crystal & symmetry & case & functional & result \\
\hline
CaCu & Cmcm & - & DFT-r2SCAN & magnetic moment per atom 0.00 μB per atom \\
SbOF & R3 & - & PBE+D3 & magnetic moment per atom 0.00 μB per atom \\
Li4CeSn2 & R-3m & temperature: 300, doping: 20 & DFT (LDA) & theoretical signed energy gap E$_g$ including SOC (negative for overlapping bands) 0.11 eV \\
ZrSnO$_3$ & R3m & - & r2SCAN+rVV10 & formation energy from the elements -2.72 eV atom⁻¹ \\